ZrTaN2 (P4/mmm, no. 123) by DFT-r2SCAN -> density of states within about 0.2 eV of the Fermi level 0.383 states/eV per atom
Mg4As2Te (P-6m2) by DFT-PBEsol -> hole mass (harmonic mean over directions) 0.536 m_e, elastic constant C11 62.05 GPa, elastic constant C12 43.09 GPa, elastic constant C13 15.33 GPa, elastic constant C33 64.99 GPa
HfZr5N6 (P-6m2, no. 187) by DFT-PBE -> volume 12.0 Å³/atom
barium indium niobate (P4/mmm, no. 123), +3% biaxial strain in the (001) plane, other dimensions held by DFT-PBEsol (remark: doubtful) -> mean electron mass 0.47 m_e